rVV10 predicts that MoReTe4 in P-6m2 (at 3 GPa) has a net moment of 0.10 μB per atom.

DFT (PBEsol) gives Mn2STe in Pm (+0.75% axial strain in the [100] direction) a net moment of 0.00 μB per atom.